First-principles data

Within PBEsol, monoclinic NbMoWPt₂Si₆ in Cm is found to have a ΔHf of -0.39 eV/atom.

A (110) slab of orthorhombic ruthenium diboride (9.7 Å slab) was studied in r2SCAN, where its D(E) averaged from about 0.2 eV below to about 0.2 eV above EF equals 0.331 states/eV per atom.

Within PBEsol, a (001) slab of tetragonal K₂CdGeSe₄ in I-42m (16.9 Å slab) is found to have an E_surf of 0.72 J/m².

Within HSE06, the (110) surface of Mn3Co in Fm-3m (6.0 Å film) is found to have a magnetic moment of 3.53 μB per atom.

A S-on-I substitution (site 1 of 2) in orthorhombic NbBr₂I₂ in Immm (1/16 substitution) was studied in rVV10, where its cell spin magnetic moment equals 1 μ_B and its largest atomic spin magnetic moment equals 0.297 μ_B.

A (100) slab of monoclinic BaAg₂SiS₂Te₂ in C2 (10.7 Å slab) was studied in HSE12s, where its theoretical lowest direct band-gap energy E_dir equals 2.270 eV.

Within r2SCAN-L, orthorhombic ZrRuAl in Cmcm is found to have a D(E) averaged from about 0.4 eV below to about 0.4 eV above EF of 0.581 states/eV per atom.

The (010) surface of Hf2NbWC4 in C2/m (7.9 Å film) was studied in LDA (remark: doubtful: it includes the strain energy of another functional's geometry), where its E_surf equals 3.54 J/m².

A neutral O vacancy (3-fold site) in monoclinic NaBiZr₂O₆ in C2/m (calculated in a cell of 30 atoms) was studied in AM05, where its theoretical maximum gap around the Fermi energy equals 1.612 eV and its theoretical occupied-unoccupied gap equals 1.612 eV.

A sheet of tetragonal titanium(II) telluride in P4/nmm (1-layer-thick film) was studied in MACE-MPA-0 (machine-learned potential) (remark: doubtful: it includes the strain energy of another functional's geometry), where its ΔHf equals -0.62 eV/atom.

A (101) slab of tetragonal Nb₂Cu in I4/mcm (3.8 Å slab) was studied in r2SCAN, where its work function equals 4.15 eV.

Within AM05+U, a Se-on-P substitution (site 2 of 6) in monoclinic WMo₃P₆As₂ in Cm (1/18 substitution) is found to have a D(E) averaged from about 0.4 eV below to about 0.4 eV above EF of 0.147 states/eV per atom.